HInO2 (space group Pmn21), F_i^0, 32-atom cell by r2SCAN -> net spin moment of the cell 1 μB, largest spin moment on one atom 0.309 μB